Simulation summary

ZrB12 (211) surface (Fm-3m) by r2SCAN → surface energy 3.02 J m⁻²
Rh3Ni (10-11) surface (P6_3/mmc) by r2SCAN → surface energy 2.42 J m⁻²
CaGeO3 perovskite (120) surface (Pnma) by r2SCAN → surface energy 1.15 J m⁻²
MoSr3O6 (11-20) surface (R-3) by r2SCAN → surface energy 0.81 J m⁻²